[r²SCAN] (105) AlCrSi surface (I4mm): surface energy σ = 1.85 J/m2
[r2SCAN+rVV10] (NO2)AlF4 (P21/c): calculated E_gap = 3.71 eV
[r2SCAN+rVV10] HgSn2As2 (R-3m): net magnetization = 0.00 μB per atom
[r²SCAN] Ta₄TiN₆ (P6₃22): cell volume per atom = 10.8 Å^3/atom
[ensemble Monte Carlo (on r2SCAN's valleys corrected by HSE06)] Li2Zn3GeP4 (I-42m), bands: hse06, direction: fastest, kelvin: 300, field: 100, length: 50: electron mobility parallel to the electric field (Monte Carlo) = 620 cm²/(V s)
[r²SCAN] Ga₂Mn₆Ba₃KAs₈ (P3̄m1): ρ = 5.12 g/cm3, E_compound − E_competing phases = 90 meV per atom, cohesive energy per atom = 3.53 eV atom⁻¹, electronic density of states at the Fermi level N(E_F) = 0.26 per eV per atom
[r2SCAN+rVV10] Nb₄Ba₃O₁₂ (Im3̄m): cell volume per atom = 13.9 Å^3/atom
[strained cells' levels (r2SCAN, without spin-orbit coupling)] CdSb₂ (Pna2₁): hole deformation potential = 1.0 eV
[Boltzmann equation in PET-MAD, on a structure that the potential relaxed and DFT didn't] Ir₂Fe₂BaSb₁₂ (C2/m), temperature: 300, grain: 50: relative weight of the Wigner coherence term in κ_lat at 300 K (BTE with an ML interatomic potential) = 1.27 %, 4ph share of the total scattering rate of heat-carrying phonons at 300 K (phonon BTE with an ML potential) = 5.3 %, mean free path above which phonons carry half of the heat at 300 K (Boltzmann transport, machine-learned potential) = 119.2 nm, 300 K lattice thermal conductivity (LTC) along a from the Peierls–Boltzmann equation using a machine-learned potential = 9.57 W m-1 K-1, bb component of the lattice thermal conductivity tensor at 300 K (BTE with MLIP force constants) = 9.59 W m-1 K-1, c-axis lattice thermal conductivity at 300 K from the Boltzmann transport equation with a machine-learned potential = 9.70 W m-1 K-1
[HSE06] MgZr4N6 (P-1): net magnetization = 0.00 μB per atom
[linear response in r2SCAN] LiC₅ (Cmmm), spin-orbit: if heavy: electron-phonon coupling constant λ = 0.38
[PBE0] LuZn3Hf3F21 (P4212): cell volume per atom = 16.7 Å^3/atom